DFT results

| Crystal | Symmetry | Case | Method | Remark | Surface formation energy [J/m²] |
|---|---|---|---|---|---|
| AgMnO₂ (100) | C2/m, #12 | slab thickness = 10.7 Å | LDA | not the ground state; doubtful: it includes the strain energy of another functional's geometry | 0.49 |
| K₂CdO₂ (010) | Pbcn, #60 | slab thickness = 9.2 Å | PBEsol | - | 0.57 |
| Nb3WCN3 | P3m1 | (11-20) surface, 5.9 Å film | HSE12s | doubtful: it includes the strain energy of another functional's geometry | 3.49 |
| W₃Mo (100) | I4/mmm, #139 | slab thickness = 8.9 Å | r2SCAN | - | 3.42 |
| iron disilicide (FeSi₂) | Fm3̄m, #225 | (110)-oriented surface, slab thickness = 9.4 Å | LDA | - | 1.97 |
| Mn6FeCo5 | Immm | (001) surface, 5.9 Å film | vdW-DF-C09 | doubtful: it includes the strain energy of another functional's geometry | 3.20 |
| W₃MoC₄ (112̄0) | P6̄m2, #187 | slab thickness = 7.2 Å | PBEsol | - | 4.05 |
| NbMnAs (101̄0) | P6̄2m, #189 | slab thickness = 11.1 Å | HSE12s | not the ground state; doubtful: it includes the strain energy of another functional's geometry | 1.34 |
| CoNi2Se4 | C2/m | (010) surface, 9.0 Å film | MACE-MPA-0 (machine-learned potential) | - | 0.48 |
| BaCaAg₂Zn₂ (112̄0) | P3̄m1, #164 | slab thickness = 4.7 Å | HSEsol+SOC | doubtful: it includes the strain energy of another functional's geometry | 0.77 |
| ScInS₂ (112̄0) | R3̄m, #166 | slab thickness = 3.7 Å | r2SCAN | - | 0.45 |
| Sc₂TiAs₃ (110) | I4/mmm, #139 | slab thickness = 10.6 Å | r2SCAN | - | 0.64 |
| Ta2MoGe2Si4 | C2 | (001) surface, 6.6 Å film | HISS+SOC | doubtful: it includes the strain energy of another functional's geometry | 2.33 |
| B19 VPt (001) | - | slab thickness = 9.5 Å | HSE06 | doubtful: it includes the strain energy of another functional's geometry | 2.16 |
| PtAg₃ (112̄0) | R3̄m, #166 | slab thickness = 8.4 Å | r2SCAN | - | 1.31 |
| YScAl₂N₄ (112̄0) | R3m, #160 | slab thickness = 4.7 Å | r2SCAN | - | 2.37 |